Computed values

Formula  System  Functional  Remark  Lattice thermal conductivity at room temperature with a boundary scattering length of 20 nm [W m⁻¹ K⁻¹]  Lattice thermal conductivity at room temperature with a boundary scattering length of 100 nm [W m⁻¹ K⁻¹]  Lattice thermal conductivity at room temperature with a boundary scattering length of 1000 nm [W m⁻¹ K⁻¹]
3C-carborundum  substitutional S on the C site, charge +2, no free-carrier scattering, 1e20 defects/cm³  HSE06 (partly with r²SCAN force constants) + T-matrix and Boltzmann transport  the same calculation in r2SCAN missed its lab check on dopants that give free carriers; the defect's scattering is probably a little low; may not be converged in the phonon mesh  31.9  76.2  158